Calculated properties

r2SCAN meta-GGA predicts that HfNbF$_{6}$ (space group Fm-3m, no. 225) has a lattice parameter along the a axis of 8.281 Å, a mass density of 4.508 g/cm³, a mean NN distance of 2.026 Å, a shortest F–neighbor distance in the first coordination shell of 2.011 Å and a longest F–X distance (X = first-shell neighbor) of 2.129 Å.

DFT-LDA predicts that La$_{2}$Ni$_{3}$ (space group Cmce, no. 64) (under uniaxial strain of +1% in the [001] direction) has a calculated band gap of 0.0 eV.

HSEsol predicts that rock-salt VN (space group Fm-3m, no. 225) has a calculated band gap of 0.0 eV. Experiment gives VN (Fm-3m) a band gap of 0 eV (NaCl type, a metal, no gap).

DFT (PBEsol) predicts that HgZn$_{2}$Te$_{3}$ (space group Imm2, no. 44) has a formation energy from the elements of -0.3 eV atom⁻¹.

PET-OMat-S (machine-learned potential) gives PtPdGe$_{2}$ (space group Pmn2$_{1}$, no. 31) (under biaxial strain of +1.5% in the (001) plane) a volume of 17 Å³ per atom.

r2SCAN+D3(BJ) gives C$_{4}$H$_{3}$OsO$_{4}$P (space group Cc, no. 9) (at the lattice parameters of C$_{4}$H$_{3}$FeO$_{4}$P) an average electron effective mass of 2.79 m_e.

HSE06 hybrid DFT predicts that NbMo2Pt2Al4 (space group C222) (at 4 GPa) has a volume of 15 Å³ per atom.

r2SCAN meta-GGA predicts that Co$_{5}$GaC$_{2}$ (space group Immm, no. 71) (under biaxial strain of +1% in the (001) plane) (remark: doubtful: it relaxed to a cell whose proportions differ from the given one's by over 8%) has a density of states N(E) averaged over approximately E$_{F}$ ± 0.4 eV of 0.624 states/eV per atom, a largest on-site spin moment of 1.753 Bohr magnetons, an E$_{strain}$ of 1.459 meV per atom and an average in-plane normal stress (+ tensile, − compressive) of 2.642 GPa.

PBEsol+DMFT predicts that FeNi (space group Pmma) has a maximum dynamically screened moment of a d shell in the paramagnetic state of 1.979 Bohr magnetons and a largest unscreened (instantaneous) d-shell local moment of 2.456 Bohr magnetons.

PET-OMat-S (machine-learned potential) predicts that Ta$_{3}$Ir$_{2}$PdGaAlIn (space group Pm, no. 6) (under uniaxial strain of +0.75% in the [001] direction) has a volume of 17 Å³ per atom.

DFT-LDA predicts that FeNi$_{7}$B$_{4}$ (space group Cmm2, no. 35) has a calculated band gap of 0.0 eV.

HSE06 hybrid DFT predicts that CaPb$_{2}$Br$_{6}$ (space group R-3m, no. 166) (remark: doubtful: it includes the strain energy of another functional's geometry) has a formation energy from the elements of -1.4 eV atom⁻¹.